1. Si2H6(a) → SiH3SiH2(a) + H(a) on the Ru(10-15) surface with a preadsorbed silicon density of 5.9 atoms/nm², surface cell area 1.35 nm²: optB88-vdW//rev-vdW-DF2 (remark: the same calculation in rev-vdW-DF2 missed its lab check on clean surfaces' barriers) ETS − E(gas-phase reactant) -3.08 eV
2. reaction Ir(MeCp)(chd)* → Ir(cyclo[CH2CHCHCHCHCH])(MeCp)* + H* on Ir(211) precovered with 7.7 NH per nm², 1.82 nm² cell, chd: 1,3-cyclohexadiene: optB88-vdW//rev-vdW-DF2 (remark: the same calculation in rev-vdW-DF2 missed its lab check on clean surfaces' barriers; the barrier may be far too high, as the path may not begin at the reactant's lowest pose; the barrier may be too low, as DFT didn't follow the whole path; DFT didn't follow the whole path) ETS − E(gas-phase reactant) -0.26 eV
3. reaction Rh(EtCp)(chd)* → Rh(cyclo[CH2CHCHCHCHCH])(EtCp)* + H* on Rh(111) precovered with 7.6 CO per nm², 1.57 nm² cell, chd: 1,3-cyclohexadiene: rev-vdW-DF2 (remark: this method missed its lab check on clean surfaces' barriers; any barrier to entering the layer is left out) ETS − E(gas-phase reactant) -1.39 eV
4. the reaction MoCp(CO)2(NO)* → Mo(cyclo[CCHCHCHCH])(CO)2(NO)* + H* on Mo(110) precovered with 4.6 NH per nm², 1.75 nm² cell: r2SCAN+rVV10//rev-vdW-DF2 (remark: the same calculation in rev-vdW-DF2 missed its lab check on clean surfaces' barriers; the barrier may be far too high, as the path may not begin at the reactant's lowest pose) ETS − E(gas-phase reactant) -4.66 eV, ETS(covered) − ETS(clean), both relative to the gas phase 0.05 eV